When a substitutional indium impurity at the aluminum site in α-alumina (1×10²⁰ cm⁻³ defects in the -2 charge state, In displaced from the lattice site on relaxation, without phonon–carrier scattering) is calculated with HSE06 (partly with r2SCAN force constants) + T-matrix and Boltzmann transport (remark: the same calculation in r2SCAN missed its lab check on dopants that give free carriers; the defect's scattering is probably a little low), the mean defect-induced phonon scattering rate at 2 THz is 3.7 ns⁻¹, the mean defect-induced phonon scattering rate at 3 THz is 130 ns⁻¹, the mean defect-induced phonon scattering rate at 4 THz is 380 ns⁻¹, the mean defect-induced phonon scattering rate at 6 THz is 200 ns⁻¹, the mean defect-induced phonon scattering rate at 8 THz is 220 ns⁻¹ and the mean defect-induced phonon scattering rate at 12 THz is 280 ns⁻¹.
When a neutral Ga atom on Si's site in clean Si(001)-2×1, calculated in a cell of four dimers (1.18 nm² cell) is calculated with rev-vdW-DF2//r2SCAN+rVV10 (remark: r2SCAN+rVV10 missed its lab check; may include the trapping of the dopant's carrier), the E_seg(9→6), negative = favourable is -0.02 eV.
We ran DD-PBE0 on substitutional Cl on the O site in amorphous In-Zn-O (In:Zn = 1:5) (O site with initial bond lengths O–Zn 1.96, 1.98, 2.00 Å and O–In 2.23 Å, Fermi level at the CBM, chemical potentials from ½Cl₂ and ½O₂) (remark: a learned potential made the glass; not checked against measurements; one site in one model; includes a lasting rearrangement of the glass) and found that its formation energy of the defect in the -1 charge state is 4.33 eV.
We ran r2SCAN on an O atom (bonded to 4 In at 2.07 to 2.33 Å) in am-In₂O₃ (pristine, quenched model 4) (remark: such values missed their lab check; a learned potential made the glass) and found that its ¹⁷O QCC (C_Q) is 1.49 MHz and its asymmetry parameter of the nuclear quadrupole interaction is 0.89.
We ran r2SCAN+rVV10 on Sn_Si in free-standing monolayer MoSi₂N₄ and found that its stable charge state at midgap Fermi level is -1 e.
We ran RPBE on r2SCAN geometries on the neutral titanium vacancy in titanium nitride (TiN) (Fm3̄m, cubic) (remark: not checked against measurements) and found that its defect formation energy with the Ti chemical potential set to bulk Ti is 2.75 eV.
We ran scalar-relativistic ωB97M-V on an isolated pair of neutral B and Kr atoms (lowest electronic state found, classical scattering by the repulsive part of the potential, by centre-of-mass energy) (remark: not checked against measurements) and found that its momentum-transfer cross section at 100 eV is 2.53 Å², its momentum-transfer cross section at 300 eV is 1.32 Å², its momentum-transfer cross section at 1000 eV is 0.569 Å² and its momentum-transfer cross section at 3000 eV is 0.229 Å².
We ran PBE0-D3(BJ) on the gas-phase reaction Rh(MeCp)(chd) + H2 → RhH(chd) + MeCpH (chd: 1,3-cyclohexadiene) and found that its magnitude of the imaginary vibrational frequency at the first-order saddle point is 1049 cm^-1, its breaking H-H bond length in the transition state is 1.219 angstrom, its Rh-C distance of the breaking bond at the TS is 2.627 angstrom, its C-H distance of the forming bond at the TS is 1.464 angstrom and its Rh-H distance of the forming bond at the TS is 1.620 angstrom.
We ran r2SCAN on 1/3[112̄0](0001) slip in vanadium disilicide (VSi₂) (P6₂22, hexagonal) (interplanar spacing 2.11 Å at the slip plane) (remark: not checked against measurements; a lower, probably false magnetic state was set aside; this method probably overstates the magnetism) and found that its unstable stacking fault energy γ_usf with relaxation only normal to the slip plane is 2271 mJ/m² and its u_max/u_slip on the γ-line, with relaxation only perpendicular to the slip plane is 0.25.
When the gas-phase reaction Mg(iPr)Cl → MgCl + iPr is calculated with a collision-limit estimate on CCSD(T)//PBE0-D3(BJ) (remark: not checked against measurements), the log10 of the upper-bound first-order rate constant (s⁻¹) in the high-pressure limit at 200 °C is -5.6, the log10 of the upper-bound first-order rate constant (s⁻¹) in the high-pressure limit at 300 °C is -1.5 and the log10 of the upper-bound first-order rate constant (s⁻¹) in the high-pressure limit at 400 °C is 1.5.
When Ta (Im-3m) (in shear on (110) along [001], other stresses relaxed) is calculated with r2SCAN (remark: past the first instability in r2SCAN), the volume strain εV under 17.5% applied shear strain is 1.0 %, the volume strain εV under 21% applied shear strain is 1.5 %, the volume strain εV under 24.5% applied shear strain is 2.1 %, the volume strain εV under 28% applied shear strain is 2.8 %, the volume strain εV under 31.5% applied shear strain is 3.9 % and the volume strain εV under 35% applied shear strain is 4.6 %.
When the first transition state in the aqueous oxidation of the Si-Si bond of SiH2(OH)-Si(SiH3)2GeH3 (a cluster model of SiGe) by peracetic acid (3 further explicit waters, etchant at 1 mol/L, multistep oxidation; at this point: Si-O forms and H transfer) is calculated with ωB97M-V/SMD//B3LYP-D4, the Si-Si WBO (bond to leaving group) is 0.88, the intrinsic atomic orbital (IAO) charge on the Si center is 0.95 e, the IAO charge on the leaving Si is -0.20 e and the Wiberg index for the partially formed Si-O bond is 0.41.
We ran r2SCAN on an In atom (neighbours O at 2.14, 2.15, 2.21, 2.24, 2.28 and 2.31 Å; nearest metal Zn at 3.14 Å; 2.59 Å from the defect) at interstitial H (charge +1; as a hydroxyl; nearest metals Zn at 2.5 Å, In at 2.6 Å, In at 2.6 Å, Zn at 2.6 Å and Zn at 2.9 Å) in amorphous indium zinc oxide with an atomic In:Zn ratio of 1:1 (remark: not checked against measurements; a learned potential made the glass; includes a lasting rearrangement of the glass; without the cell's charged background, about 0.2 eV higher per unit of positive charge; with the core hole its sign may differ) and found that its initial-state In 1s binding energy relative to the average for indium in the defect-free film is 0.34 eV and its In 1s binding energy shift in the initial-state approximation, relative to the same atom without the defect is 0.13 eV.
When the reaction Mo(OH)Cl3* + H* → MoCl3* + H2O* on Mo(110) is calculated with r2SCAN+rVV10//rev-vdW-DF2 (remark: the same calculation in rev-vdW-DF2 missed its lab check; only an estimate, as no saddle converged; further bonds break past the saddle; the top lies below the separated reactants or products), the Ea relative to separately adsorbed reactants is 1.82 eV.
We ran rev-vdW-DF2 on the band of the antisymmetric Si-O stretch of O bonded to two Si (one mode per cell) at the reacting site after the step O-H* + SiMe3Cl → O-SiMe2Cl* + CH4 on hydroxylated (101) face of α-cristobalite SiO₂ with 4.9 OH nm⁻² present as single silanols (1.6 nm² supercell) (remark: such values missed their lab check in r2SCAN+rVV10; the product may have lower forms) and found that its vibrational frequency in the harmonic approximation is 1075 cm^-1.
We ran a collision-limit estimate on PBE0-D3(BJ) on the gas-phase reaction RuI3 → RuI2 + I (remark: not checked against measurements; spin-orbit coupling is treated only roughly) and found that its log10 of the upper-bound first-order rate constant (s⁻¹) in the high-pressure limit at 200 °C is -2.9, its log10 of the upper-bound first-order rate constant (s⁻¹) in the high-pressure limit at 300 °C is 0.3 and its log10 of the upper-bound first-order rate constant (s⁻¹) in the high-pressure limit at 400 °C is 2.5.
When a free-standing Hf₀.₅Zr₀.₅O₂ slab (parent phase: antipolar orthorhombic Pbca, orientation: (010), cation layers: 6) (Miller indices referred to a 10.0 × 5.2 × 5.1 Å cell, alternating Hf and Zr planes, 5 H₂O adsorbed per 51 Å² cell on each surface) is calculated with r2SCAN+rVV10 (remark: not checked against measurements; some molecules are loosely bound and turn easily; sensitive to the arrangement of H), the mean Bader charge of H2O bound to no cations (at the face with the higher vacuum level) is -0.02 e.
We ran ωB97M-V//r2SCAN+rVV10 on the reaction O-Hf(C5H5)(NMe2)2* + O3 → O-Hf(NMe2)2(C5H5O3)* (oxidant's insertion; following O-H* + HfCp(NMe2)3 → O-Hf(C5H5)(NMe2)2* + HNMe2; the grafted Hf is bonded to two O of the surface) on hydroxylated monoclinic HfO2(-111), with 2.3 terminal OH and 2.3 bridging OH per nm² (1.31 nm² cell) (remark: not checked against measurements; a barrierless path may exist; its electronic state is in doubt; one determinant describes ozone poorly) and found that its activation barrier relative to the adsorbed state is 0.60 eV, its transition-state energy relative to the separated reactants is 0.52 eV and its reverse activation energy is 1.82 eV.
We ran transition-state theory with Eckart tunneling on PBE0-D3(BJ)//ωB97X-D3(BJ) on the gas-phase reaction Si(CH3)2(N(CH3)2)2 + C6H5OH → Si(CH3)2(OC6H5)(N(CH3)2) + HN(CH3)2 (second reactant: a molecular model of a phenolic hydroxyl; surface modeled: an oxidised carbon mask, or a resist) (remark: not checked against measurements; part of the path wasn't followed, so the barrier may be higher) and found that its log10 of the high-pressure-limit rate constant (cm³ molecule⁻¹ s⁻¹) at 100 °C is -23.7, its log10 of the high-pressure-limit rate constant (cm³ molecule⁻¹ s⁻¹) at 200 °C is -22.2, its log10 of the high-pressure-limit rate constant (cm³ molecule⁻¹ s⁻¹) at 300 °C is -21.2 and its log10 of the high-pressure-limit rate constant (cm³ molecule⁻¹ s⁻¹) at 400 °C is -20.5.
When manganese on the gallium sublattice at a threading edge dislocation with b = 1/3⟨11-20⟩ in gallium nitride (GaN) (P6₃mc, hexagonal) (Burgers vector 1/3⟨11-20⟩, line along [0001], glide plane (1-100), core structure: 5/7 ring, one defect per 10.4 Å of line) is calculated with HSE06 on r2SCAN geometries (remark: the same calculation in r2SCAN missed its lab check in Si), the segregation energy to the dislocation with EF at VBM + 1.6 eV, sign chosen so that positive means attraction is 1.20 eV and the segregation energy to the dislocation with EF at VBM + 2.8 eV, sign chosen so that positive means attraction is 0.94 eV.
We ran B2GP-PLYP-D3(BJ)//ωB97X-D3(BJ) on the gas-phase ion-pair formation e⁻ + WCl5(SMe) → WCl5⁻ + SMe⁺ + e⁻ (remark: not checked against measurements) and found that its 0 K thermochemical threshold energy is 7.63 eV.
When hydrogen diffusing interstitially in nickel (Ni) (Fm3̄m, cubic) (ferromagnetic, tunneling neglected, p(H₂) = 1 bar, assuming a dilute solution and no compound formation) is calculated with PBEsol + harmonic transition-state theory on rescaled RPBE geometries and vibrations (remark: the same calculation in RPBE missed its lab check on activation energies; beyond the dilute limit, so only a formal value), the log₁₀[Φ/(atoms m⁻¹ s⁻¹)] at 100 °C is 14.0.
We ran LDA on r-TiO₂ (rutile phase) ((100) film at +1% biaxial strain, space group Pnnm, the ideal rutile cell's axes) (remark: not checked against measurements; functionals disagree on whether it's polar; undoped rutile TiO2 comes out much too soft) and found that its ionic polarisation using formal charges is 0.0 μC/cm2.
We ran B3LYP-D4/C-PCM on the aqueous cleavage of the Ga-O bond of Ga(OH)2(H2O)-OZn(OH)(H2O)2 (a cluster model of an oxide of In, Ga, Zn or Sn, such as IGZO or ITO) by OH⁻ (3 more waters included explicitly, 1 mol dm⁻³ etchant, proceeds by hydrolysis) (remark: this method missed its lab check; the metal has fewer neighbors than in many solids, so may react far more easily than its film; the metal may hold too few waters; ωB97M-V's barriers on metals are below measured ones; forms with a further bridge, which can be much lower, were left out) and found that its Gibbs free energy increase at 25 °C between the two points that define the ωB97M-V barrier is 44.0 kJ/mol.